Computed values

Q: What does r²SCAN give for the (101) surface of YRu$_4$B$_4$ [I4$_1$/acd, No. 142] (B termination above Ru, Ru and B)?
A: The work function is 4.33 eV.

Task: estimate the r²SCAN result for Ge2 Ho1 Ni2(101) [No. 139] (outermost layer Ho, subsurface Ni).
Answer: work function 2.66 eV

Q: What does r²SCAN give for the (0001) surface of C14 TiZn$_2$ [P6$_3$/mmc, No. 194] (Ti termination above Zn)?
A: The work function is 4.05 eV.

Q: What does r²SCAN give for the (10$\bar{1}$1) surface of Cr$_2$GeC MAX phase [P6$_3$/mmc, No. 194] (Ge termination above Cr and C)?
A: The work function is 4.36 eV.